DFT results

the reaction SnFBr2(g) + e⁻ → SnBr2⁻(g) + F(g) was studied in PBE0-D3(BJ)//ωB97X-D3(BJ) (remark: not checked against measurements), where its thermodynamic threshold energy at 0 K equals 1.21 eV. Within ωB97M-V//ωB97X-D3(BJ), the gas-phase dissociative ionization e⁻ + In(NMe2)2 → In(NMe2)⁺ + NMe2 + 2 e⁻ (remark: not checked against measurements) is found to have a thermodynamic threshold energy at 0 K of 7.44 eV. the gas-phase dissociative electron attachment e⁻ + PhNO2 → Ph⁻ + NO2 (parent molecule: nitrobenzene) was studied in ωB97M-V//ωB97X-D3(BJ) (remark: not checked against measurements), where its thermodynamic threshold energy at 0 K equals 2.04 eV. the F⁻ + CrO2F⁺ ion-pair channel of gas-phase CrO2F2 under electron impact was studied in r2SCAN-D4//ωB97X-D3(BJ) (remark: not checked against measurements), where its thermodynamic threshold energy at 0 K equals 12.22 eV. the gas-phase dissociative ionization e⁻ + TeMeCl → TeCl + CH3⁺ + 2 e⁻ was studied in ωB97M-V//ωB97X-D3(BJ) (remark: not checked against measurements), where its thermodynamic threshold energy at 0 K equals 11.95 eV. the O⁻ + SeF⁺ ion-pair channel of gas-phase SeOF under electron impact was studied in ωB97M-V//ωB97X-D3(BJ) (remark: not checked against measurements), where its thermodynamic threshold energy at 0 K equals 12.59 eV. the gas-phase ion-pair formation e⁻ + GaCl2(NC4H8) → GaCl2⁻ + NC4H8⁺ (rearranged) + e⁻ (ligand: pyrrolidino) was studied in PBE0-D3(BJ)//ωB97X-D3(BJ) (remark: not checked against measurements), where its thermodynamic threshold energy at 0 K equals 5.25 eV. Within ωB97M-V//ωB97X-D3(BJ), the gas-phase dissociative ionization e⁻ + Ru(CO)4 → Ru(CO)3 + CO⁺ + 2 e⁻ (remark: not checked against measurements) is found to have a thermodynamic threshold energy at 0 K of 15.83 eV. Within r2SCAN-D4//ωB97X-D3(BJ), the gas-phase dissociative ionization e⁻ + BCl3(py) → BCl2(py) + Cl⁺ + 2 e⁻ (py: pyridine) (remark: not checked against measurements) is found to have a thermodynamic threshold energy at 0 K of 16.55 eV. Within r2SCAN-D4//ωB97X-D3(BJ), the gas-phase dissociative electron attachment e⁻ + Fe(CO)3(SMe2) → Fe(CO)2(SMe2)⁻ + CO (remark: not checked against measurements; a ground state's spin is unsure) is found to have a thermodynamic threshold energy at 0 K of 0.70 eV. the gas-phase dissociative electron attachment e⁻ + SiF3(OPh) → SiF3⁻ + OPh was studied in r2SCAN-D4//ωB97X-D3(BJ) (remark: not checked against measurements), where its thermodynamic threshold energy at 0 K equals 2.11 eV. Within r2SCAN-D4//ωB97X-D3(BJ), the gas-phase ion-pair formation e⁻ + AsH(iPr) → AsH⁻ + iPr⁺ + e⁻ (remark: not checked against measurements) is found to have a thermodynamic threshold energy at 0 K of 8.49 eV.